According to PBEsol, Fe2TiSc (#63) (remark: the magnetic order is undecided) has a magnetization M of 0.08 μB/atom.